Relaxed structures from a DFT study of N2O adsorbed on Rh(111) precovered with 1.9 acac per nm²

They can include metastable forms and reference structures, such as a clean host or a free molecule. Learned potentials proposed many of the starting structures, and made any amorphous part.

A slab (C15H21N2O7Rh100), relaxed in rev-vdW-DF2 with the first 50 atoms held:
145
Lattice="13.4753 0 0 -6.7377 11.67 0 0 0 27.5" pbc="T T F"
Rh 0 1.556 6
Rh 2.695 1.556 6
Rh 5.39 1.556 6
Rh 8.085 1.556 6
Rh 10.78 1.556 6
Rh -1.347 3.89 6
Rh 1.348 3.89 6
Rh 4.043 3.89 6
Rh 6.738 3.89 6
Rh 9.433 3.89 6
Rh -2.695 6.224 6
Rh 0 6.224 6
Rh 2.695 6.224 6
Rh 5.39 6.224 6
Rh 8.085 6.224 6
Rh -4.043 8.558 6
Rh -1.347 8.558 6
Rh 1.348 8.558 6
Rh 4.043 8.558 6
Rh 6.738 8.558 6
Rh -5.39 10.892 6
Rh -2.695 10.892 6
Rh 0 10.892 6
Rh 2.695 10.892 6
Rh 5.39 10.892 6
Rh 1.348 0.778 8.2
Rh 4.043 0.778 8.2
Rh 6.738 0.778 8.2
Rh 9.433 0.778 8.2
Rh 12.128 0.778 8.2
Rh 0 3.112 8.2
Rh 2.695 3.112 8.2
Rh 5.39 3.112 8.2
Rh 8.085 3.112 8.2
Rh 10.78 3.112 8.2
Rh -1.347 5.446 8.2
Rh 1.348 5.446 8.2
Rh 4.043 5.446 8.2
Rh 6.738 5.446 8.2
Rh 9.433 5.446 8.2
Rh -2.695 7.78 8.2
Rh 0 7.78 8.2
Rh 2.695 7.78 8.2
Rh 5.39 7.78 8.2
Rh 8.085 7.78 8.2
Rh -4.043 10.114 8.2
Rh -1.347 10.114 8.2
Rh 1.348 10.114 8.2
Rh 4.043 10.114 8.2
Rh 6.738 10.114 8.2
Rh 2.699 0.001 10.349
Rh 0.002 4.668 10.349
Rh 1.357 6.998 10.349
Rh 6.743 6.998 10.349
Rh -5.386 9.335 10.349
Rh 2.696 9.336 10.345
Rh 0.026 0.006 10.411
Rh 5.374 0.003 10.408
Rh 10.792 0 10.359
Rh 1.336 2.33 10.379
Rh 4.046 2.342 10.367
Rh 6.731 2.315 10.368
Rh 9.456 2.322 10.382
Rh 12.127 2.326 10.367
Rh -2.697 4.68 10.381
Rh 2.722 4.658 10.385
Rh 5.394 4.668 10.36
Rh 8.084 4.654 10.354
Rh -1.358 7.005 10.368
Rh 4.062 7.025 10.427
Rh 9.423 6.972 10.409
Rh -2.697 9.328 10.353
Rh -0.026 9.323 10.384
Rh 5.397 9.347 10.355
Rh 1.358 11.653 10.384
Rh 2.681 1.592 12.496
Rh 8.096 1.558 12.514
Rh -1.339 3.911 12.506
Rh 1.347 3.914 12.52
Rh 9.433 3.877 12.511
Rh 0.022 6.212 12.503
Rh 2.687 6.226 12.524
Rh -4.058 8.55 12.537
Rh 1.319 8.532 12.51
Rh 6.738 8.587 12.493
Rh -0.01 10.885 12.517
Rh -2.701 10.951 12.546
Rh 0.008 1.57 12.594
Rh 5.412 1.565 12.592
Rh 6.758 3.876 12.552
Rh -2.716 6.213 12.602
Rh 8.047 6.22 12.592
Rh 5.386 6.311 12.56
Rh 4.007 8.594 12.607
Rh -5.36 10.889 12.595
Rh 2.627 10.864 12.55
Rh 5.41 10.885 12.557
Rh 10.78 1.557 12.703
Rh 4.054 3.905 12.707
Rh -1.356 8.553 12.701
O 6.579 5.917 14.277
O 3.541 10.048 14.269
O -3.908 10.553 14.274
C 6.378 4.561 14.502
C -3.678 9.202 14.498
C 4.619 10.894 14.506
O -0.356 1.617 14.613
O 5.159 1.85 14.604
O -2.417 6.508 14.612
C -2.219 8.916 14.648
C 10.912 0.645 14.654
C 4.922 4.248 14.657
C 11.824 1.74 14.829
C 4.41 2.916 14.818
C -1.687 7.593 14.814
H 9.921 0.761 15.115
H 4.334 5.055 15.117
H -1.641 9.736 15.098
H 2.59 1.804 15.178
H -1.655 3.883 15.159
H 0.145 6.522 15.202
H 7.81 8.712 15.193
H 8.373 4.28 15.261
H 5.769 9.285 15.343
H 7.265 2.891 15.549
C 7.343 3.986 15.516
C -4.62 8.573 15.499
C 5.566 10.345 15.548
C 3.136 2.671 15.589
C 11.411 2.962 15.61
H 2.475 3.548 15.588
C -0.42 7.38 15.605
H 9.057 7.499 15.593
H 0.225 8.269 15.603
H 6.507 10.912 15.563
H 10.32 3.056 15.685
H 7.103 4.393 16.516
H -4.477 9.06 16.482
H 5.089 10.418 16.543
H 3.406 2.42 16.631
H -1.639 2.879 16.627
H -0.698 7.136 16.646
O 0.024 5.519 18.981
N 1.115 5.384 19.436
N 2.157 5.256 19.868

A slab (C15H21O6Rh100), relaxed in rev-vdW-DF2 with the first 50 atoms held:
142
Lattice="13.4753 0 0 -6.7377 11.67 0 0 0 25" pbc="T T F"
Rh 0 1.556 6
Rh 2.695 1.556 6
Rh 5.39 1.556 6
Rh 8.085 1.556 6
Rh 10.78 1.556 6
Rh -1.347 3.89 6
Rh 1.348 3.89 6
Rh 4.043 3.89 6
Rh 6.738 3.89 6
Rh 9.433 3.89 6
Rh -2.695 6.224 6
Rh 0 6.224 6
Rh 2.695 6.224 6
Rh 5.39 6.224 6
Rh 8.085 6.224 6
Rh -4.043 8.558 6
Rh -1.347 8.558 6
Rh 1.348 8.558 6
Rh 4.043 8.558 6
Rh 6.738 8.558 6
Rh -5.39 10.892 6
Rh -2.695 10.892 6
Rh 0 10.892 6
Rh 2.695 10.892 6
Rh 5.39 10.892 6
Rh 1.348 0.778 8.2
Rh 4.043 0.778 8.2
Rh 6.738 0.778 8.2
Rh 9.433 0.778 8.2
Rh 12.128 0.778 8.2
Rh 0 3.112 8.2
Rh 2.695 3.112 8.2
Rh 5.39 3.112 8.2
Rh 8.085 3.112 8.2
Rh 10.78 3.112 8.2
Rh -1.347 5.446 8.2
Rh 1.348 5.446 8.2
Rh 4.043 5.446 8.2
Rh 6.738 5.446 8.2
Rh 9.433 5.446 8.2
Rh -2.695 7.78 8.2
Rh 0 7.78 8.2
Rh 2.695 7.78 8.2
Rh 5.39 7.78 8.2
Rh 8.085 7.78 8.2
Rh -4.043 10.114 8.2
Rh -1.347 10.114 8.2
Rh 1.348 10.114 8.2
Rh 4.043 10.114 8.2
Rh 6.738 10.114 8.2
Rh 4.043 2.331 10.349
Rh 12.124 2.335 10.344
Rh -0.004 4.677 10.346
Rh 6.746 7 10.349
Rh 4.033 11.666 10.347
Rh 6.756 2.32 10.367
Rh 9.421 2.337 10.371
Rh 1.347 2.371 10.393
Rh 2.701 4.678 10.355
Rh 5.397 4.666 10.351
Rh 8.09 4.666 10.357
Rh 10.756 4.669 10.389
Rh -1.342 7.013 10.418
Rh 1.361 6.999 10.359
Rh 4.071 7.001 10.412
Rh 9.418 7.017 10.416
Rh -5.382 9.337 10.37
Rh -2.693 9.332 10.359
Rh 0.022 9.325 10.379
Rh 2.698 9.327 10.365
Rh 5.381 9.327 10.378
Rh -6.724 11.665 10.376
Rh -4.059 11.667 10.362
Rh -1.35 11.664 10.351
Rh 1.318 11.663 10.427
Rh 10.805 1.542 12.5
Rh -0.013 1.567 12.517
Rh 2.697 1.586 12.517
Rh 5.377 1.568 12.511
Rh -1.374 3.858 12.51
Rh 4.039 3.868 12.504
Rh 6.721 3.858 12.543
Rh -2.711 6.224 12.523
Rh -0.054 6.174 12.548
Rh -1.299 8.527 12.548
Rh 6.732 8.585 12.497
Rh -2.705 10.94 12.54
Rh 2.715 10.905 12.509
Rh 5.388 10.913 12.515
Rh 8.067 1.538 12.605
Rh 1.326 3.905 12.615
Rh 2.732 6.197 12.558
Rh 5.424 6.203 12.594
Rh 8.084 6.278 12.553
Rh 4.068 8.562 12.592
Rh -5.389 10.928 12.584
Rh -0.029 10.861 12.597
Rh 9.425 3.881 12.703
Rh 1.389 8.536 12.661
Rh -4.033 8.589 12.703
O 0.858 5.391 14.275
O 6.871 5.857 14.275
O -1.063 9.767 14.276
C 7.108 4.507 14.499
C 1.935 6.233 14.509
C -2.33 10.295 14.494
O 8.38 1.821 14.618
C 1.505 7.661 14.636
O 3.722 8.6 14.616
O -5.28 10.636 14.618
C 8.57 4.228 14.65
C -3.345 9.206 14.664
C 9.104 2.907 14.823
C 2.432 8.739 14.833
C -4.74 9.471 14.876
H 9.145 5.044 15.108
H 0.504 7.804 15.067
H -2.952 8.296 15.14
H 5.174 0.505 15.229
H 10.95 1.853 15.204
H 5.13 4.03 15.227
H 2.484 10.875 15.173
H 3.085 4.625 15.347
H 6.871 8.462 15.283
H 3.426 0.243 15.545
C 6.178 3.885 15.518
C -2.327 11.429 15.498
C 10.374 2.701 15.61
H 6.382 2.811 15.612
H 11.009 3.597 15.614
C 2.883 5.686 15.551
H 3.824 6.252 15.564
C 2.022 9.969 15.6
H 0.933 10.095 15.624
C 7.891 8.53 15.693
H 8.323 7.524 15.752
H 6.339 4.372 16.498
H 2.406 5.76 16.546
H -2.079 11.024 16.498
H 10.099 2.448 16.65
H 2.403 9.864 16.632
H 7.808 8.952 16.711
